When Ag substituting for Pb (site 1 of 3) in MgPb3Sn2S6 (P3m1) (1 in 9) is calculated with LDA, the calculated max. energy gap near E<sub>F</sub> is 0.282 eV and the calculated energy gap between occupied and unoccupied states is 0.000 eV.
We ran vdW-DF2 on a Ga dopant on a Cu site (GaCu) (site 3 of 3) in Cu<sub>5</sub>Pt<sub>2</sub>Zn (Pbam) (substituted fraction x = 1/20) (remark: doubtful: it includes the strain energy of another functional's geometry) and found that its substitution energy E<sub>sub</sub> is -0.20 eV.
When a neutral vacant Te site (VTe) (next to 2 Cd and 2 Zn) in CdTe<sub>3</sub>Zn<sub>2</sub> (C222<sub>1</sub>) (24 atoms/cell) is calculated with HSE06, the calculated max. energy gap near E<sub>F</sub> is 2.009 eV and the calculated energy gap between occupied and unoccupied states is 2.009 eV.
We ran BLYP on a (10-11)-oriented slab of Fe<sub>3</sub>GeSn (around 8 Å in thickness, indices relative to the ordered structure's axes) and found that its net spin moment is 1.12 μB/atom.
When Au<sub>4</sub>Ba<sub>2</sub>Ga<sub>3</sub>Sb (P-4m2) is calculated with N12, the D(E) averaged from about 0.4 eV below to about 0.4 eV above E<sub>F</sub> is 0.509 states/eV per atom.
We ran r²SCAN+SOC on a neutral vacant N site (VN) in N<sub>3</sub>RhSr<sub>3</sub> (P6<sub>3</sub>/m) (pure-element reservoirs, 28-atom supercell) and found that its E<sub>form</sub> is 1.24 eV.
When a Mg dopant on a Sc site (MgSc) (next to 12 Al, 3 La and 1 Sc) in Al<sub>8</sub>LaSc<sub>3</sub> (Cm) (substituted fraction x = 1/9) is calculated with rev-vdW-DF2, the D(E) averaged from about 0.4 eV below to about 0.4 eV above E<sub>F</sub> is 0.567 states/eV per atom.
We ran B1WC on a Cu dopant on a Si site (CuSi) in C<sub>2</sub>N<sub>4</sub>Si (Pn-3m) (substituted fraction x = 1/4) and found that its calculated max. energy gap near E<sub>F</sub> is 4.108 eV, its total spin magnetic moment of the cell is 3 μB and its maximum spin magnetic moment on a single atom is 0.704 μB.